PBEsol run on Mn4Al3Si [No. 123] finished: density of states within about 0.2 eV of the Fermi level = 0.834 states/eV per atom, spin polarisation near the Fermi level = -67.72 %, largest spin moment on one atom = 1.940 μB
PET-OMat-S (machine-learned potential) run on Zr2V2CN3 [No. 65] finished: bulk modulus = 236 GPa
LDA run on ScTiAl4 [No. 216] finished: density of states within about 0.2 eV of the Fermi level = 0.500 states/eV per atom
N12 run on TaNb2RuN4 [No. 156] (remark: doubtful: it includes the strain energy of another functional's geometry) finished: formation energy = -0.55 eV/atom
SevenNet-l3i5 (machine-learned potential) run on MgRhN [No. 123] finished: volume = 12.5 Å³/atom
RS-DDH run on MgZnS2 [No. 156] finished: calculated band gap = 4.14 eV
DD-PBE0 run on Hf2CN4 [No. 164], -1% uniaxial deformation along [0001] finished: calculated smallest direct gap = 3.779 eV
PBEsol run on WTaNb2C2 [P3m1] finished: volume = 13.4 Å³/atom
HSE06 run on Mg2AgInSe4 [No. 121], +1.5% isotropic strain within the (100) plane finished: calculated band gap = 2.08 eV
HSE06 run on Cu3ScS4 [No. 65] finished: formation energy = -0.66 eV/atom
WC run on Cr5Al [No. 123] (remark: doubtful) finished: density of states within about 0.2 eV of the Fermi level = 0.249 states/eV per atom, spin polarisation near the Fermi level = -43.78 %, largest spin moment on one atom = 1.910 μB
PBEsol run on Ba3SSe2 [No. 164] finished: elastic Debye temperature = 225.3 K
MS1 run on TaRhCu2 [I-4m2] finished: volume = 13.4 Å³/atom
r2SCAN+D3(BJ)-ATM+SOC run on MgYAu2Zn2 [No. 164] finished: calculated band gap = 0.00 eV
PBEsol run on Ba2V3O9 [No. 4], -0.5% isotropic strain within the (001) plane finished: largest spin moment on one atom = 0.713 μB, energy relative to the unstrained cell = 0.286 meV/atom, mean in-plane stress, positive in tension = -0.637 GPa
LDA run on Hg4CdS5 [No. 119] finished: volume = 24.7 Å³/atom
PBEsol run on Sc3In3GaN7 [No. 160], (0001)-plane biaxial strain: +1%, cell clamped out of plane finished: energy relative to the unstrained cell = 3.494 meV/atom, mean in-plane stress, positive in tension = 4.760 GPa
PET-MAD-S 1.6 (machine-learned potential) run on MgCd2Zn2S5 [No. 160] finished: volume = 22.4 Å³/atom
r²SCAN run on Bi2OS2 [No. 72] finished: lattice constant a = 6.871 Å, lattice constant b = 11.29 Å, lattice constant c = 5.733 Å, density = 7.438 g/cm³, mean distance to the nearest neighbour = 2.459 Å, mean distance from Bi to its 2 nearest neighbours = 2.343 Å
PBEsol run on BaYCuS3 [No. 63], under +2.25% shear between [001] and [010] (remark: without LO-TO splitting) finished: highest zone-center phonon frequency = 319 cm-1
HSE06 run on La2Zr2O5Te2 [No. 139], at 6 gigapascals finished: calculated smallest direct gap = 1.501 eV
PBEsol run on KTlIn2Cl4 [No. 10] finished: formation energy = -1.12 eV/atom
PET-OMAD-S (machine-learned potential) run on HfTiSi4 [No. 12] finished: volume = 14.9 Å³/atom
PBEsol run on In4N3As [No. 25] finished: formation energy = 0.08 eV/atom